First-principles data

Calculations on the process HfCl<sub>3</sub>I(g) + e⁻ → HfCl<sub>2</sub>I(g) + Cl⁺(g) + 2e⁻ with PBE0-D3(BJ)//ωB97X-D3(BJ) (remark: not checked against measurements) yield a thermochemical threshold at 0 K of 18.15 eV.
Calculations on the gas-phase dissociative electron attachment e⁻ + AlMe(OH)2 → Al(OH)2⁻ + CH3 with CCSD(T)//ωB97X-D3(BJ) (remark: not checked against measurements) yield a thermochemical threshold at 0 K of 2.13 eV.
Calculations on the gas-phase dissociative electron attachment e⁻ + Si(vinyl)Cl → Si(vinyl) + Cl⁻ with ωB97M-V//ωB97X-D3(BJ) (remark: not checked against measurements) yield a thermochemical threshold at 0 K of 1.02 eV.
With r2SCAN-D4//ωB97X-D3(BJ), we obtain for the gas-phase dissociative electron attachment e⁻ + InH(OMe) → In(OMe)⁻ + H (remark: not checked against measurements) a thermochemical threshold at 0 K of 0.73 eV.